First-principles data

Q: What does Boltzmann equation in r2SCAN give for YCrTeO₆ (space group P-31c, #163) (remark: without scattering by spins)?
A: The ratio of the best direction's lattice thermal conductivity to the worst's at 300 K by the Boltzmann equation in r2SCAN is 1.46, the lattice thermal conductivity in its worst direction at 300 K by the Boltzmann equation in r2SCAN is 9.51 W/(m K) and the mean lattice thermal conductivity at 300 K by the Boltzmann equation in r2SCAN is 12.45 W/(m K).